HSE06 predicts that a nearest-neighbor Mg_Zn–Cu_Zn pair in ZnO (zinc oxide) (charge +1, spin 1, about C1 symmetry, nucleus: Mg with 4 O at 1.95 to 1.97 Å, part of the defect, 3.29 Å from the atom with the most spin) has an e²qQ/h for ²⁵Mg of 2.96 MHz, an EFG asymmetry (Vxx − Vyy)/Vzz of 0.63 and an integrated spin magnetization in the atom's Voronoi volume of -0.001 electrons.
LAK on r2SCAN geometries predicts that an O atom (neighbours Ga at 1.85 Å (which has 3 O), Ga at 1.86 Å (6 O), Zn at 1.99 Å (4 O); 3.16 Å from the defect) at an O vacancy holding one H (charge -1; as H on metal; the missing O was bonded to 2 Ga and 1 Zn; nearest metals Ga at 1.5 Å, Ga at 1.5 Å, Zn at 2.0 Å, Zn at 3.8 Å and In at 3.8 Å) in amorphous InGaZnO4 (remark: such values missed their lab check; a learned potential made the glass; metals trap two of the electrons, and in HSE06 such forms are almost never as stable as charge +1) has a ¹⁷O QCC (C_Q) of 2.90 MHz and an electric-field-gradient (EFG) asymmetry η of 0.81.
PBEsol on r2SCAN geometries gives Sn diffusion by exchange with a vacancy in HfB2 (hafnium diboride) (space group P6/mmm) (Hf-site substitutional–vacancy pair, vacancy also on the Hf site) (remark: the same calculation in r2SCAN missed its lab check; may not be converged with the cell's size; an upper bound) an extrinsic diffusion activation energy (fixed vacancy concentration) of 5.23 eV.
ωB97M-V//ωB97X-D3(BJ) predicts that Ir(EtCp)(CO)2 + CH3 → Ir(cyclo[C(CHCH3)CHCHCHCH])(CO)2 + CH4 in the gas phase (remark: this method missed its lab check on transition metals' reaction enthalpies) has a ΔrH(298 K) of -66.1 kJ mol⁻¹, a Gibbs free energy of reaction at 100 °C and 1 bar of -68.5 kJ mol⁻¹, a Gibbs free energy of reaction at 200 °C and 1 bar of -68.8 kJ mol⁻¹, a Gibbs free energy of reaction at 300 °C and 1 bar of -69.1 kJ mol⁻¹ and a Gibbs free energy of reaction at 400 °C and 1 bar of -69.3 kJ mol⁻¹.
ωB97M-V without VV10//ωB97X-D3(BJ) gives gaseous Fe(chd)(CO)3 (name: tricarbonyl(1,3-cyclohexadiene)iron) a μ of 2.00 D.
DD-PBE0 on HSE06 geometries predicts that a nearest-neighbor H_i–Sc_Hf pair in ordered Hf0.5Zr0.5O2 (space group Pc) (polar orthorhombic phase, Hf and Zr in alternate (001) planes, charge -1, spin 1/2, about C1 symmetry, nucleus: Hf with 7 O at 2.04 to 2.28 Å and 1 H at 2.42 Å, 3.36 Å from the atom with the most spin) (remark: hardly checked against measurements for such a metal; this charge is never the stable one; the isotropic part lacks core polarization) has an isotropic hyperfine coupling constant of ¹⁷⁷Hf of -9.80 MHz and a ¹⁷⁷Hf dipolar HFC A_dip (A∥ = A_iso + 2A_dip) of 1.39 MHz.
r2SCAN ΔSCF gives an O atom (neighbours Ga at 1.86 Å (which has 4 O), Ga at 1.88 Å (4 O), Ga at 1.96 Å (5 O); 2.95 Å from the defect) at an O vacancy holding one H (charge -1; as H on metal; the missing O was bonded to 3 Ga; nearest metals Ga at 1.9 Å, Ga at 2.1 Å, Ga at 2.4 Å, Ga at 2.7 Å and Ga at 3.4 Å) in amorphous In-Ga oxide (In:Ga = 1:2) (remark: not checked against measurements; a learned potential made the glass; it may ionize in a larger cell; metals trap two of the electrons, and in HSE06 such forms are almost never as stable as charge +1; without the cell's charged background, about 0.2 eV higher per unit of positive charge) an O 1s binding energy relative to the average for oxygen in the defect-free film of 0.67 eV.
HSE06 gives a nearest-neighbor H_i–Sr_La pair in hexagonal lanthanum oxide (charge -1, spin 1/2, about Cs symmetry, nucleus: La with 7 O at 2.35 to 2.74 Å, 4.84 Å from the atom with the most spin, mean of 2 alike) (remark: this charge is never the stable one; the isotropic part lacks core polarization) a smallest-magnitude principal value of the ¹³⁹La hyperfine tensor of 16.3 MHz, a lanthanum-139 principal hyperfine constant A2 (second largest in magnitude) of 16.3 MHz and a ¹³⁹La A-tensor principal component (largest in magnitude) of 25.7 MHz.
r2SCAN+rVV10 + transition-state theory with a kT/h prefactor gives an O vacancy near the interface of amorphous HfO2 on monolayer WS2 (6.1 Å into the amorphous HfO2 from interface 1, total charge 0, reaction: the O vacancy + H2 → 2 H on its cations) (remark: one path at one site in one model; the H2 is bound to the site; not checked against measurements) a log10 kr (s⁻¹, ZPE-corrected, T = 125 °C) of -6.3 and a log10 kr (s⁻¹, ZPE-corrected, T = 400 °C) of 1.8.
HSE06 ΔSCF on r2SCAN+rVV10 geometries gives a surface O atom (bonded to Hf, and to Al of the adsorbate; 0.1 Å below the adsorbate-free surface's top heavy atom) beside the adsorbed product of the step O-H* + AlMe2(OiPr) → O-AlMe(OiPr)* + CH4 on amorphous HfO2 surface with OH at an areal density of 6.7 nm⁻² (coverage = 0.84/nm2) (remark: its lab check passed, but had no case like this; one small patch, and a learned potential made the glass; the product may have lower forms) an O 1s binding energy (referenced to the vacuum level of the adsorbate-free surface, calibrated to one measured line) of 534.22 eV and an O 1s chemical shift referenced to the substrate's own O 1s line of -0.13 eV.
harmonic transition-state theory on r2SCAN+rVV10//rev-vdW-DF2 gives surface SiH3N(CH3)2 splitting into N(CH3)2 and SiH3, all adsorbed, on Ru/Si-terminated CsCl-type RuSi(110) precovered with 14.4 Si per nm² (0.97 nm² of surface per periodic cell) (remark: the same calculation in rev-vdW-DF2 missed its lab check on clean surfaces' barriers) a log10(kf/s⁻¹) at 200 °C of 6.7, a log10(kf/s⁻¹) at 300 °C of 7.6, a log10(kf/s⁻¹) at 400 °C of 8.2 and a common logarithm of the reaction probability per molecule striking the surface from the gas at 300 °C of -4.2.
optB86b-vdW on r2SCAN geometries gives Os diffusion by exchange with a vacancy in V2N (divanadium nitride) (space group P-31m) (V-site substitutional–vacancy pair, vacancy also on the V site) (remark: not checked against measurements) a binding energy of the solute–vacancy pair (positive values mean binding) of 0.51 eV.
r2SCAN on r2SCAN+rVV10 geometries gives a surface Ti atom (bonded to 5 O, and to O of the adsorbate; 1.3 Å below the adsorbate-free surface's top heavy atom) beside the adsorbed product of the step O-TiI3* + H2O → O-TiI2(OH)* + HI (earlier: TiI4 binds at O-H and loses I as HI) on hydroxylated anatase TiO2(001), with 4.7 terminal OH per nm² (coverage 0.78 per nm²) (remark: the real surface's full reconstruction is left out; the product may have lower forms) a Ti Bader charge (ground state) of 2.30 e.
PBE0-D3(BJ)//ωB97X-D3(BJ) predicts that the gas-phase dissociation NbCl5(NMe3) → NbCl4(NMe3) + Cl (remark: not checked against measurements) has an energy required to break the bond at T = 0 K of 2.72 eV.
r2SCAN with semicore states predicts that the 102 O atoms in amorphous In-Ga-Zn oxide (In:Ga:Zn = 1:4:1) (defect-free, quenched sample 6) (remark: such values missed their lab check; a learned potential made the glass) has a mean absolute ¹⁷O quadrupolar coupling constant C_Q over all sites of 4.88 MHz, a ¹⁷O QCC C_Q (mean magnitude over the 86 oxygen atoms coordinated to 3 metal centers) of 5.18 MHz and a ¹⁷O QCC C_Q (mean magnitude over the 14 oxygen atoms coordinated to 4 metal centers) of 2.97 MHz.
r²SCAN predicts that AlP (space group F-43m) (in tension along [111], other stresses relaxed) (remark: this method missed its lab check) has an ideal tensile strength (first maximum of the true stress) of 18.3 GPa and an ideal strength normalized by Young's modulus of 0.113.
rev-vdW-DF2 gives Ni(EtCp)2 adsorbed on Ni/Si-terminated NiSi(111) precovered with 2.6 H per nm² (1.54 nm² of surface per periodic cell) a shortest C-Si distance (adsorbate C, surface Si) of 1.96 Å, a r_max(C–C), adsorbate-internal bonds of 1.55 Å and a d_max(Ni-C) within the adsorbate of 2.15 Å.
r2SCAN+rVV10//rev-vdW-DF2 predicts that the reaction Al(CH3)* → Al* + CH3* on Al/Rh-terminated RhAl(110) precovered with 15.8 Al per nm² (1.01 nm² of surface per periodic cell) (remark: the same calculation in rev-vdW-DF2 missed its lab check on clean surfaces' barriers; the surface itself rearranges) has a barrier height from the adsorbed reactant to the transition state of 0.81 eV and a reverse activation barrier from the separately adsorbed products of 0.36 eV.
PBEsol on HSE06 geometries gives a nearest-neighbor F_i–Be_Si pair in 4H-silicon carbide (space group P63mc) (4H polytype, charge 0, spin 1/2, on the hexagonal site of Si, about Cs symmetry, nucleus: F with 1 C at 1.48 Å and 1 Be at 1.52 Å, part of the defect, 2.29 Å from the atom with the most spin) (remark: in a test radical the isotropic part was over 25% off the all-electron value) an isotropic ¹⁹F hyperfine coupling constant of 425 MHz and a ¹⁹F dipolar hyperfine coupling T (A∥ = A_iso + 2T) of 34.1 MHz.
r²SCAN gives diffusion of the interstitial H along the Σ3 (111)[1-10] symmetric tilt grain boundary in rock-salt TiN (remark: not checked against measurements) a migration barrier along [1-10] of 1.50 eV, a migration barrier along [11-2] of 1.50 eV, a lowest activation energy for migration along the boundary minus that in the bulk of 1.06 eV and a migration barrier in the easiest direction minus the bulk's, plus the segregation energy of -0.35 eV.
rev-vdW-DF2//r2SCAN+rVV10 predicts that the etch step (*N)2SiF2 + HCl(g) → (*N)SiClF2 + *NH (HCl breaking the Si-N back bond; once the site has reacted with 1 HF) on (10-10) surface of β-Si3N4 terminated by NH2 (4.5 nm⁻²) and NH (4.5 nm⁻²) (computational cell spanning 1.32 nm² in the surface plane) (remark: r2SCAN+rVV10 missed its lab check on barriers; a higher saddle may lie on the way; the saddle covers only a later part of the step) has an ETS (relative to separated reactants) of 1.00 eV.
ωB97M-V//ωB97X-D3(BJ) gives the gas-phase ion-pair formation e⁻ + Co(NH2)(cod) → Co(NH2)⁻ + cod⁺ + e⁻ (cod: 1,5-cyclooctadiene) (remark: not checked against measurements) a thermodynamic threshold energy at 0 K of 9.54 eV.
ωB97M-V//ωB97X-D3(BJ) gives the gas-phase silylation reaction Rh(CH2CHCH2)3 + Si2Cl6 → Rh(CH2CHCH2)2(SiCl3) + SiCl3CH2CHCH2 (remark: not checked against measurements; part of the path wasn't followed, so the barrier may be higher) an activation enthalpy ΔH‡ at 298 K for the singlet pathway from isolated reactants of 106.9 kJ mol⁻¹.
r2SCAN ΔSCF on r2SCAN+rVV10 geometries predicts that a surface Ga atom (bonded to 3 N, and to Cl of the adsorbate; level with the adsorbate-free surface's top heavy atom; one of 2 alike) beside intact adsorbed TiCl4 on clean GaN(10-10) (coverage = 1.01/nm2) (remark: its lab check passed, but had no case like this; partly dissociated, with a bond stretched by over 18%; its calibration, in a metal, may not carry over) has a Ga 2p3/2 binding energy (referenced to the vacuum level of the adsorbate-free surface, calibrated to one measured line) of 1121.89 eV.